DFT results

With PET-OMat-S (machine-learned potential), we obtain for dipotassium hexachlorotungstate in No. 225 a volume of 28.3 Å³ per atom.